First-principles data

According to scalar-relativistic r2SCAN, an isolated pair of neutral Re and Tl atoms (lowest electronic state found, relative to the separate atoms) (remark: not checked against measurements) has an interaction energy (1 Å apart) of 345.3 eV and an interaction energy (1.1 Å apart) of 220.0 eV.
According to LAK on r2SCAN geometries, an O atom (bonded to 2 Ga and 1 Zn; 3.80 Å from the defect) at an O vacancy holding one H (charge -1; as H on metal; the missing O was bonded to 1 In, 1 Ga and 2 Zn; nearest metals Zn at 1.9 Å, Zn at 2.0 Å, Ga at 2.0 Å, In at 2.2 Å and Zn at 2.8 Å) in a-InGaZnO (In:Ga:Zn = 1:3:6) (remark: such values missed their lab check; a learned potential made the glass; it may ionize in a larger cell; metals trap two of the electrons, and in HSE06 such forms are almost never as stable as charge +1) has a quadrupole coupling C_Q of ¹⁷O of 4.54 MHz.
According to RPBE//r2SCAN+rVV10, the ligand transfer O* + Hacnac → O-H* + acnac* (acnac = 4-iminopent-2-en-2-olate), which hands acnac to a top Al atom (originally bonded to 3 O) on bare α-Al2O3(0001) (1.37 nm² cell) (remark: not checked against measurements) has an activation barrier (from the adsorbed state) of 0.65 eV, a transition-state energy (relative to the separated reactants) of -0.51 eV and a reverse barrier of 0.99 eV.
At the r2SCAN+rVV10//rev-vdW-DF2 level, the reaction Ti(C6H6)2* → Ti(cyclo[CCHCHCHCHCH])(C6H6)* + H* on Si-terminated C54-TiSi2(111) precovered with 8.8 Cl per nm² (lateral cell area: 1.82 nm²) (remark: the same calculation in rev-vdW-DF2 missed its lab check on clean surfaces' barriers; the layer has a lower arrangement that the search missed; the barrier may be far too high, as the path may not begin at the reactant's lowest pose; the surface itself rearranges; the layer rearranges into a higher form than its reference, and a lower one may exist; may include a further rebuilding of the surface; any barrier to entering the layer is left out; only an estimate, as no saddle converged) shows an energy of the transition state relative to the gas-phase reactant of -0.54 eV.
At the r2SCAN with half a core hole level, an O atom (neighbours Zn at 1.90 Å (which has 4 O), In at 2.05 Å (5 O), In at 2.08 Å (6 O)) in a-InGaZnO (In:Ga:Zn = 3:1:2) (non-defective cell, melt-quench realization 7, spectrum broadened by 1 eV, photon energies calibrated using the experimental ZnO peak) (remark: such values missed their lab check; a learned potential made the glass) shows an onset of the O K-edge absorption (where the cross-section reaches 0.25 Mb) of 530.95 eV, a centroid of the O K-edge absorption (over 528 to 548 eV) of 538.44 eV, a peak energy of the O K-edge absorption (1st of 2 peaks) of 537.6 eV and a peak energy of the O K-edge absorption (2nd of 2 peaks) of 543.3 eV.
According to hybrid DFT (HSE06), a Ni_Ti center in Pb2ZrTiO6 [R3m] has a distance from the Ni atom to its nearest neighbour, O (charge +2) of 1.82 Å, a displacement of the Ni atom from the lattice site (charge +2) of 0.36 Å, a distance from the Ni atom to its nearest neighbour, O (charge -1) of 1.90 Å, a displacement of the Ni atom from the lattice site (charge -1) of 0.16 Å, a distance from the Ni atom to its nearest neighbour, O (charge -2) of 2.06 Å and a displacement of the Ni atom from the lattice site (charge -2) of 0.09 Å.
At the DFT (r2SCAN) level, Cl_O–Hf_Zr in monoclinic ZrO2 (charge +1, on the O site with 3 Zr at 2.05 to 2.16 Å, atom: Cl with 1 Hf at 2.42 Å, 4 Zr at 2.43 to 3.30 Å and 9 O at 2.65 to 3.07 Å, part of the defect) shows a Bader charge of Cl (ground state) of -0.68 e.
According to HSE06 on r2SCAN+rVV10 geometries, a bilayer of GaSe-type Ga2SSe (S-Ga-Ga-Se from the bottom) on GaSe-type Ga2SSe (Se-Ga-Ga-S from the bottom) in AbbA CbbC stacking (sites lettered from the bottom, anions in capitals) (remark: not checked against measurements) has a calculated band gap of 2.66 eV.
At the HSE06 on r2SCAN+rVV10 geometries level, layered h-ZnO (constrained flat) with 8.33 cat.% Na and charge-compensating oxygen vacancies (4.17% of O sites) (fully relaxed Zn44Na4O46 supercell, one special quasi-random structure) (remark: this method missed its lab check) shows a calculated band gap (counting any defect levels) of 2.17 eV.
At the rev-vdW-DF2//r2SCAN+rVV10 level, the reaction Sn* + 4 F* + 3 Htfac(g) → Sn vacancy + SnF(tfac)3(g) + 3 HF(g) (tfac = trifluoroacetylacetonate) at a top Sn atom (originally bonded to 6 F) on SnF4(001) (1.65 nm² cell) (remark: r2SCAN+rVV10 missed its lab check on which materials etch) shows an overall reaction energy per atom removed of 3.17 eV.
At the rev-vdW-DF2 level, the reaction Ni(CH2CHCH)* → Ni* + CH2CHCH* on Ni/Si-terminated NiSi(010) (axes b < a < c) (remark: this method missed its lab check) shows an activation barrier from the adsorbed reactant of 0.81 eV.
At the transition-state theory on r2SCAN+rVV10 level, a single molybdenum adatom at an A-type step, with its square microfacet, on Al(111) (remark: this method missed its lab check on barriers; the adatom is metastable, as it's lower once it enters or rearranges the surface) shows a rate per path of hopping along the step's foot (25 °C) of 110 s⁻¹, a rate per path of hopping along the step's foot (100 °C) of 15000 s⁻¹, a rate per path of hopping along the step's foot (250 °C) of 4.2e+06 s⁻¹ and a rate per path of hopping along the step's foot (400 °C) of 9.6e+07 s⁻¹.
According to optB88-vdW//rev-vdW-DF2, Al(CH3CH(CH2)CH3)2* + ZrI4* → Al(CH3CH(CH2)CH3)2I* + ZrI3* on Al-terminated D0_23 ZrAl3(110) (remark: this method puts whole depositions too far uphill) has a reaction energy (each species adsorbed separately) of 0.43 eV.
According to r2SCAN+rVV10, (001)-oriented tetragonal P4mm PbTiO3 sandwiched between a SrO-terminated SrRuO3(001) bottom electrode and a SrO-terminated SrVO3(001) top electrode, electrodes shorted (17 cation planes thick, ending in TiO2, cubic perovskite SrRuO3 and cubic perovskite SrVO3 strained to fit the film, abrupt single-domain model, polarized away from the top interface, reached by spontaneous reversal from the opposite polarity, planes counted from the interface that the polarization points away from) (remark: not checked against measurements) has a mean cation Bader charge in cation plane 7 of 2.31 e, a mean cation Bader charge in cation plane 8 of 1.44 e, a mean cation Bader charge in cation plane 9 of 2.31 e, a mean cation Bader charge in cation plane 10 of 1.44 e, a mean cation Bader charge in cation plane 11 of 2.31 e and a mean cation Bader charge in cation plane 12 of 1.44 e.
At the r2SCAN molecular dynamics level, one impact of a neutral 25 eV Ar atom on β-Si3N4 (0001) with 6.0 NH2 and 6.0 NH per square nanometre, in which 4.0 NH2 per square nanometre have been exchanged for F (normal impact, aimed 0.1 Å from the top Si atom, perpendicular distances of the path 0.54 Å to H 0.8 Å above the top and 0.95 Å to N level with the top, slab temperature 0 K, depth zero at the host's highest atom, positive into the slab, negative above) (remark: the total energy wasn't well conserved; one trajectory, not a mean) shows a gain in potential energy (at 1.2 fs) of -0.01 eV, a gain in potential energy (at 7.1 fs) of 0.05 eV, a gain in potential energy (at 13 fs) of 0.75 eV, a gain in potential energy (at 19.1 fs) of 3.55 eV, a gain in potential energy (at 26.2 fs) of 6.32 eV and a gain in potential energy (at 34.8 fs) of 6.77 eV.
According to DFT (r2SCAN), a Ga atom (with a share of the trapped electrons; neighbours O at 1.86, 1.87 and 1.92 Å; nearest metal Zn at 2.62 Å; 1.54 Å from the defect) at an O vacancy (charge 0; the missing O was bonded to 2 Ga and 1 Zn; nearest metals Ga at 1.5 Å, Ga at 1.5 Å, Zn at 2.0 Å, Ga at 2.9 Å and Zn at 3.5 Å) in a-InGaZnO (In:Ga:Zn = 1:3:2) (remark: a learned potential made the glass) has a gain of s electrons in the atom's sphere (relative to the same atom without the defect) of 0.06.